PET-MAD-S 1.6+D3(BJ) (machine-learned potential) run on In2Sc2N3F3 [C2, no. 5] finished: lowest zone-center optical phonon frequency (negative if imaginary) = 113.2 1/cm
AM05 run on SnIn7Cu4Ni2 [Pm, no. 6] finished: average DOS within approximately ±0.4 eV of the Fermi level = 0.436 states/eV per atom
MS0 run on Mg3SSe2 [Immm] finished: formation enthalpy = -1.41 eV/atom
rev-vdW-DF2 run on NbSn3Se8 [P3m1] (remark: doubtful: the average over energy may be far from the value at the Fermi level itself, and can even change the other way) finished: average DOS within approximately ±0.4 eV of the Fermi level = 0.270 states/eV per atom
r²SCAN run on ZnK2Cl2Br2 [I4/mmm, no. 139], using the K2CdCl2Br2 cell parameters (remark: doubtful) finished: hole conductivity effective mass (directional harmonic mean) = 2.073 m_e
HSE run on HfPbO3 [Ima2, no. 46] finished: unit-cell edge length a = 5.504 angstrom, lattice parameter b = 9.877 angstrom, lattice parameter c = 5.531 angstrom, crystallographic density Dx = 9.581 g/cm3, nearest-neighbor distance averaged over all atoms = 2.112 angstrom, smallest first-neighbour distance of oxygen = 2.020 angstrom
MACE-MPA-0 (machine-learned potential) run on wurtz-kesterite ZnAg2SiS4, uniaxially strained by +1.5% along [001], zero transverse strain finished: strain energy per atom = 1.233 meV/atom, uniaxial stress (+ tensile, − compressive) = 1.221 GPa
GGA-PBEsol run on L12 Pt3Fe, under uniaxial strain of +1.6% in the [111] direction (remark: not the ground state) finished: average DOS within approximately ±0.2 eV of the Fermi level = 1.187 states/eV per atom, Fermi-surface average of vF = 3.026 10⁵ m/s, near-EF spin polarization = -42.96 %, maximum spin magnetic moment on a single atom = 3.207 Bohr magnetons, strain energy per atom = 3.438 meV/atom, uniaxial stress (+ tensile, − compressive) = 4.867 GPa; vs measured: unstrained Pt3Fe (Cu3Au type, Pm-3m): ordered moment = 3.3 μB (for Fe, 0 K, saturation moment)
WC run on WTiO4 [I41md], +0.8% biaxial strain in the (001) plane (remark: doubtful: the average over energy may be far from the value at the Fermi level itself, and can even change the other way) finished: average DOS within approximately ±0.4 eV of the Fermi level = 0.512 states/eV per atom
vdW-DF-cx run on NbLiCl6 [R-3, no. 148] finished: lowest zone-center optical phonon frequency (negative if imaginary) = 92.09 1/cm
HSE run on ordered Mg0.4Hg0.6S [I-4m2, no. 119] finished: crystallographic density Dx = 5.471 g/cm3, nearest-neighbor distance averaged over all atoms = 2.499 angstrom, unit-cell edge length a = 4.132 angstrom, lattice parameter c = 28.83 angstrom, mean Hg-site bond distance (CN = 4) = 2.563 angstrom
rigid-ion Morse (force field) run on Sr4Zr3O10 [I4/mmm] finished: elastic modulus C44 = 53.28 GPa, Poisson's ratio νH in the Hill approximation = 0.272, longitudinal acoustic velocity (polycrystalline average) = 7.060 km s⁻¹, polycrystalline shear wave velocity = 3.954 km s⁻¹, Debye temperature ΘD from the average sound velocity = 531.5 K